GGA-PBEsol run on Ba3Sr (C2/m) (remark: doubtful: it relaxed to a cell whose proportions differ from the given one's by over 8%) finished: D(E) averaged from about 0.2 eV below to about 0.2 eV above EF = 1.676 states/eV per atom
r²SCAN run on Al2Ni2PtCo(110) (P4mm, no. 99), 6.0 Å thick film finished: D(E) averaged from about 0.2 eV below to about 0.2 eV above EF = 0.636 states/eV per atom, spin polarisation in the vicinity of the Fermi level = -20.37 %, largest atomic spin magnetic moment = 1.946 μB